rhombohedral CaNi(CO<sub>3</sub>)<sub>2</sub> (10-14) (R-3, no. 148), outermost layer O, subsurface O and C, from the bulk band edges by r²SCAN+U -> electron affinity 2.7 eV
trigonal HgB<sub>2</sub>C<sub>8</sub>N<sub>8</sub> (P-3m1, no. 164) by r²SCAN+rVV10 -> layer electron affinity 4.66 eV, layer thickness between outermost nuclei 10.01 Å, layer strain when freed 0.8 %, layer spacing in the crystal 5.87 Å, shortest contact between layers 3.01 Å
CaMgSi2O6 (C2/c), P on Si's site by HSE -> transition level above valence band (+1/-1) 4.44 eV, transition level below conduction band (+1/-1) 2.06 eV
L12 CrPt<sub>3</sub> (110), outermost layer 2 Pt, subsurface CrPt by r²SCAN -> work function 5.0 eV